DFT results

We ran PBEsol on HSE06+D3(BJ) geometries on a Se vacancy (charge -2; 1.6 Å into the monolayer WSe2 from the interface; nearest its centre are W at 2.4 Å, W at 2.4 Å and W at 2.6 Å) in a stack of a-HfO2/ML-WSe2 (remark: atoms' shifts narrowly missed their lab check; one small model of the interface) and found that its initial-state Se 3d binding energy shift due to the defect, for a single atom 3.3 Å from the defect centre is -0.58 eV, its initial-state Se 3d binding energy shift due to the defect, for a single atom 3.5 Å from the defect centre is -0.93 eV, its initial-state O 1s binding energy shift due to the defect, for a single atom 3.5 Å from the defect centre is -0.20 eV, its initial-state Hf 4f binding energy shift due to the defect, for a single atom 3.9 Å from the defect centre is -0.16 eV, its mean initial-state W 4f core-level shift (CLS) in binding energy due to the defect for 2 atoms at 4.1 Å from its centre is -0.54 eV and its initial-state W 4f binding energy shift due to the defect, for a single atom 4.2 Å from the defect centre is -0.60 eV.